DFT results

| formula | space group | theory | result |
|---|---|---|---|
| Mg4TeSe2S | No. 115 | HSE06 | theoretical minimum vertical gap between the valence and conduction bands 3.05 eV; theoretical band gap with SOC 2.79 eV; theoretical min. direct gap (incl. SOC) 2.79 eV |
| KSnO(PO4) | Pna21 | r2SCAN | E above hull 0.0 meV per atom; atomization energy per atom 4.99 eV/atom; ρ 3.83 g/cm3; formation energy with SOC -2.273 eV/atom |
| LaFeF6 | No. 225 | r2SCAN+U | E above hull 99 meV per atom; ρ 3.29 g/cm3 |
| In2CrF4 | I4/mmm | HSE06 | max. abs. magnetic moment per Cr atom (within atomic spheres) 3.07 Bohr magnetons |